formula, space group, method, result
AuIn5, C2/m, r2SCAN, cell volume per atom 25.1 Å^3/atom
Sr7CaMnTi7O24, R3m, r2SCAN+U shifted to the HSE06 gap, direct absorption edge (α = 1 μm⁻¹) 3.72 eV; calculated absorption threshold measured from the band-gap energy 0.44 eV; direct absorption edge (α = 10 μm⁻¹) 4.06 eV; direct-transition absorption coefficient α(589 nm) 0.00 per μm; ideal solar cell efficiency for a 0.5 μm thick absorber with direct absorption only 0.4 %
AcAg(SeO3)2, R-3, r2SCAN, Se–O nearest-neighbor distance 1.70 Å; Ac–O nearest-neighbor distance 2.54 Å; Ag–O nearest-neighbor distance 2.55 Å
Au3Cu2Ti, "P4/mmm, #123", r2SCAN, interband part of Im ε(ω) at a photon energy of 0.5 eV 54; interband part of Im ε(ω) at a photon energy of 0.75 eV 55; interband part of Im ε(ω) at a photon energy of 1 eV 47; interband part of Im ε(ω) at a photon energy of 1.25 eV 28; interband part of Im ε(ω) at a photon energy of 1.5 eV 18; interband part of Im ε(ω) at a photon energy of 2 eV 14
Nb2Cu3K3S8, "C2/c, #15", r2SCAN+rVV10, bulk-to-shear modulus ratio 1.86; speed of longitudinal sound waves 3.33 km/s; sound velocity vT (shear mode) 1.87 km/s; average sound velocity 2.08 km/s; Debye temp. 213 K; minimum lattice thermal conductivity 0.47 W m-1 K-1
In2Au13, "P-1, #2", r2SCAN, DOS(EF) 0.29 per eV per atom
CuBr2·4H2O, "P21/c, #14", HSE06, calculated bandgap 2.87 eV
AgCsBr2, "Cmcm, #63", HSE06, calculated bandgap 3.32 eV
Os2U, "P63/mmc, #194", r2SCAN, "plasma energy 2.99 eV; r.m.s. Fermi speed 2.31 ×10⁵ m/s; λ × ρ0 14.1 ×10⁻¹⁶ Ω m²; ħω_p,min 2.28 eV; plasma frequency along the direction where it is highest 4.06 eV; ρ0λ along the best axis 8.32 ×10⁻¹⁶ Ω m²"
Ni(NO3)2·2H2O, P21/c, r2SCAN+U+rVV10, electron effective mass in a direction tilted 10 degrees from the a axis 3.7 m_0; me* at 10° from the ab-plane normal 9.0 m_0; electron effective mass along [010] 13 m_0
Ni4Ta5As4, "I4/m, #87", r2SCAN, stiffness coefficient c16 -1.2 GPa
SnCs6Cl8, "R-3, #148", r2SCAN+rVV10, Cs 5p PDOS per atom integrated over occupied states 6.0; occupied Cs 5p band center relative to the valence band maximum -7.25 eV; Sn 5s PDOS per atom integrated over occupied states 1.9; occupied Sn 5s band center relative to the valence band maximum -4.29 eV; Sn 5p PDOS per atom integrated over occupied states 1.3; Cl 3p PDOS per atom integrated over occupied states 5.7